DFT results

organosilicate glass (SiCOH) with two methyl groups to three Si (modelled as Si27C18O45H54), reaction Si-O + H2 → Si-H + H-O of one molecule with one Si-O bond, at one 1.63 Å bond picked for a low product, with the attacked Si bonded to 3 O and 1 C, and the leaving O to 2 Si at an angle of 140° to the bond
functional: r²SCAN+rVV10
remark: the glass is a bond-switching model
zero-point correction ΔE_ZPE for the intact molecule adjacent to the bond before reaction (vs. isolated molecule and pristine glass): 0.03 eV
zero-point energy correction to the transition-state energy relative to the free gas and the empty glass: 0.11 eV
reaction-energy zero-point correction ΔZPE (free gas and pristine glass as reference): 0.24 eV

amorphous HfSiO4 network, reaction Si-O + H2 → Si-H + H-O of one molecule with one Si-O bond, at a representative 1.65 Å Si–O bond, with the attacked Si coordinated by 4 O, and the leaving O by 1 Si and 2 Hf at 95° and 127° to that bond
functional: r²SCAN+rVV10
remark: a learned potential made the glass
zero-point correction ΔE_ZPE for the intact molecule adjacent to the bond before reaction (vs. isolated molecule and pristine glass): 0.08 eV

hydrogenated amorphous silicon carbonitride (SiCN:H) with 21% H (modelled as Si46N32C26H28), reaction Si-H + NH3 → Si-NH2 + H2 of one molecule with one Si-H bond, at one 1.49 Å bond picked for a low product, with the attacked Si bonded to 1 H, 2 N and 1 C, and the leaving H to 1 Si
functional: r²SCAN+rVV10
remark: the glass is a bond-switching model; this glass's gap and easiest reactions may be those of defects
zero-point correction ΔE_ZPE for the intact molecule adjacent to the bond before reaction (vs. isolated molecule and pristine glass): 0.07 eV
zero-point energy correction to the transition-state energy relative to the free gas and the empty glass: -0.04 eV
ZPE correction to the reaction energy (relative to the free gas and the empty glass, by-product removed to the gas phase): -0.17 eV

borophosphosilicate glass (Si28B6P4O75, B:P:Si = 3:2:14), reaction Si-O + H2O → Si-OH + H-O of one molecule with one Si-O bond, single 1.62 Å bond picked for low TS energy, attacked Si 4-fold coordinated by O, leaving O 2-fold coordinated by Si, bond angle at that O 133°
functional: r²SCAN+rVV10
remark: the glass is a bond-switching model
zero-point correction ΔE_ZPE for the intact molecule adjacent to the bond before reaction (vs. isolated molecule and pristine glass): 0.12 eV
zero-point energy correction to the transition-state energy relative to the free gas and the empty glass: -0.01 eV
reaction-energy zero-point correction ΔZPE (free gas and pristine glass as reference): 0.10 eV

phosphosilicate glass with one P to eight Si (modelled as Si32P4O74), reaction Si-O + H2O → Si-OH + H-O of one molecule with one Si-O bond, at one 1.65 Å bond picked for a low product, with the attacked Si bonded to 4 O, and the leaving O to 1 P and 1 Si at an angle of 130° to the bond
functional: r²SCAN+rVV10
remark: the glass is a bond-switching model
zero-point correction ΔE_ZPE for the intact molecule adjacent to the bond before reaction (vs. isolated molecule and pristine glass): 0.10 eV
reaction-energy zero-point correction ΔZPE (free gas and pristine glass as reference): 0.12 eV

amorphous SiO2 containing one OH for every six silicon atoms (simulated as Si36O75H6), reaction Si-OH + H2O → Si-OH + H2O of one molecule with one Si-OH bond, local geometry of one site picked for a low-energy final state: 1.62 Å bond from the attacked Si (4 O ligands) to the leaving O (bound to 1 H and 1 Si, 116° apart)
functional: r²SCAN+rVV10
remark: the glass is a bond-switching model
zero-point correction ΔE_ZPE for the intact molecule adjacent to the bond before reaction (vs. isolated molecule and pristine glass): 0.16 eV

hydrogenated amorphous carbon (a-C:H) with 36% H (modelled as C96H54), reaction C=C + HF → C(F)-CH of one molecule with one C=C bond, at one 1.34 Å bond picked as typical, with the attacked C bonded to 3 C, and the double bond's other C to 1 H and 2 C at angles of 118° and 118° to the bond
functional: r²SCAN+rVV10
remark: the glass is a bond-switching model
zero-point correction ΔE_ZPE for the intact molecule adjacent to the bond before reaction (vs. isolated molecule and pristine glass): 0.06 eV
zero-point energy correction to the transition-state energy relative to the free gas and the empty glass: -0.03 eV
reaction-energy zero-point correction ΔZPE (free gas and pristine glass as reference): 0.16 eV

amorphous CaMgSi2O6 network, reaction Si-O + H2O → Si-OH + H-O of one molecule with one Si-O bond, at a representative 1.59 Å Si–O bond, with the attacked Si coordinated by 4 O, and the leaving O by 1 Si and 2 Ca at 129° and 130° to that bond
functional: r²SCAN+rVV10
remark: a learned potential made the glass; other bonds change too
zero-point correction ΔE_ZPE for the intact molecule adjacent to the bond before reaction (vs. isolated molecule and pristine glass): 0.12 eV

non-crystalline SiCN hydrogenated to 39 at.% H (cell formula Si36N22C28H54), reaction Si-C + H2 → Si-H + H-C of one molecule with one Si-C bond, for a single 1.89 Å bond selected for a low-lying final state, target Si attached to 1 H, 1 N and 2 C, leaving C to 1 H and 3 Si at 90°, 110° and 146° to the bond
functional: r²SCAN+rVV10
remark: the glass is a bond-switching model
zero-point correction ΔE_ZPE for the intact molecule adjacent to the bond before reaction (vs. isolated molecule and pristine glass): 0.02 eV
zero-point energy correction to the transition-state energy relative to the free gas and the empty glass: 0.10 eV
reaction-energy zero-point correction ΔZPE (free gas and pristine glass as reference): 0.25 eV

amorphous SiBCN with 8 at.% H (Si28B24N54C8H10 model), reaction Si-N + H2O → Si-OH + H-N of one molecule with one Si-N bond, at one representative 1.74 Å Si–N bond, attacked Si coordinated by 4 N, leaving N by 1 B and 2 Si at 116° and 121° to that bond
functional: r²SCAN+rVV10
remark: the glass is a bond-switching model; other bonds change too; this glass's gap and easiest reactions may be those of defects
zero-point correction ΔE_ZPE for the intact molecule adjacent to the bond before reaction (vs. isolated molecule and pristine glass): 0.12 eV

amorphous ZrSiO4 network, reaction Zr-O + H2O → Zr-OH + H-O of one molecule with one Zr-O bond, attack on the Zr of an ZrO5 unit at one 2.09 Å bond chosen for a low saddle point, leaving O shared by 3 Zr at 98° and 149° to that bond
functional: r²SCAN+rVV10
remark: a learned potential made the glass; other bonds change too
zero-point correction ΔE_ZPE for the intact molecule adjacent to the bond before reaction (vs. isolated molecule and pristine glass): 0.14 eV

amorphous LaAlO3 network, reaction La-O + NH3 → La-NH2 + H-O of one molecule with one La-O bond, at one representative 2.33 Å La–O bond, attacked La coordinated by 7 O, leaving O by 1 Al and 2 La at 98° and 131° to that bond
functional: r²SCAN+rVV10
remark: a learned potential made the glass; other bonds change too
zero-point correction ΔE_ZPE for the intact molecule adjacent to the bond before reaction (vs. isolated molecule and pristine glass): 0.11 eV
zero-point energy correction to the transition-state energy relative to the free gas and the empty glass: 0.00 eV
reaction-energy zero-point correction ΔZPE (free gas and pristine glass as reference): 0.11 eV

Si22C22O33H66 supercell representing low-k OSG (SiCOH) with one terminal methyl per Si, reaction Si-CH3 + NH3 → Si-NH2 + CH4 of one molecule with one Si-CH3 bond, scission of one 1.84 Å bond chosen for its low-lying transition state, with 3 O and 1 C around the attacked silicon and 3 H and 1 Si around the leaving carbon, whose other bonds lie 111°, 111° and 112° from it
functional: r²SCAN+rVV10
remark: the glass is a bond-switching model
zero-point correction ΔE_ZPE for the intact molecule adjacent to the bond before reaction (vs. isolated molecule and pristine glass): 0.06 eV
zero-point energy correction to the transition-state energy relative to the free gas and the empty glass: -0.06 eV
ZPE correction to the reaction energy (relative to the free gas and the empty glass, by-product removed to the gas phase): 0.01 eV

OSG (SiCOH) with one methyl group per three Si atoms (modeled as Si30C10O55H30), reaction Si-CH3 + H2 → Si-H + CH4 of one molecule with one Si-CH3 bond, one bond chosen as representative, 1.83 Å long, coordination 3 O + 1 C at the attacked Si and 3 H + 1 Si at the leaving C, angles to the bond at that C 109°, 111°, 113°
functional: r²SCAN+rVV10
remark: the glass is a bond-switching model
zero-point correction ΔE_ZPE for the intact molecule adjacent to the bond before reaction (vs. isolated molecule and pristine glass): 0.07 eV
ZPE correction to the reaction energy (relative to the free gas and the empty glass, by-product removed to the gas phase): 0.19 eV

amorphous Hf2Si2O5N2, reaction Si-N + HF → Si-F + H-N of one molecule with one Si-N bond, at one 1.7 Å bond picked as typical, with the attacked Si bonded to 2 O and 2 N, and the leaving N to 3 Si at angles of 122° and 123° to the bond
functional: r²SCAN+rVV10
remark: a learned potential made the glass; other bonds change too
zero-point correction ΔE_ZPE for the intact molecule adjacent to the bond before reaction (vs. isolated molecule and pristine glass): 0.06 eV

amorphous Zr2Al2O7 network, reaction Zr-O + H2O → Zr-OH + H-O of one molecule with one Zr-O bond, for one representative 2.06 Å Zr–O bond, attacked Zr coordinated by 8 O, leaving O by 3 Zr, at 111° and 121° to the breaking bond
functional: r²SCAN+rVV10
remark: a learned potential made the glass; other bonds change too
zero-point correction ΔE_ZPE for the intact molecule adjacent to the bond before reaction (vs. isolated molecule and pristine glass): 0.13 eV